First-principles data

We ran r2SCAN on HSE06 geometries on Mo on In's site next to interstitial O in bixbyite In2O3 (Ia-3) (charge 0, spin 1/2, on the In site with 6 O at a mean 2.19 Å, about C1 symmetry, nucleus: Mo with 7 O at 1.80 to 2.38 Å, part of the defect and with the most spin) (remark: transition-metal guests' couplings missed their lab check; the orbital term is left out, and may be large) and found that its ⁹⁵Mo Fermi contact coupling is 86.0 MHz and its anisotropic ⁹⁵Mo hyperfine constant b (A∥ = a + 2b) is 31.5 MHz.
When Mo_Ti in rutile (TiO₂) (charge 0, spin 1, about C2h symmetry, nucleus: Mo with 6 O at 1.97 to 2.05 Å, part of the defect and with the most spin) is calculated with hybrid DFT (HSE06) (remark: transition-metal guests' couplings missed their lab check; the orbital term is left out, and may be large), the ⁹⁵Mo Fermi contact coupling is 78.4 MHz and the anisotropic ⁹⁵Mo hyperfine constant b (A∥ = a + 2b) is -15.8 MHz.
When Mo_Si in 3C-SiC (3C polytype, charge +1, spin 1/2, about D2d symmetry, nucleus: Mo with 4 C at 1.98 Å, part of the defect and with the most spin) is calculated with DD-PBE0 on HSE06 geometries (remark: transition-metal guests' couplings missed their lab check; the orbital term is left out, and may be large), the ⁹⁵Mo Fermi contact coupling is 53.2 MHz and the anisotropic ⁹⁵Mo hyperfine constant b (A∥ = a + 2b) is 27.0 MHz.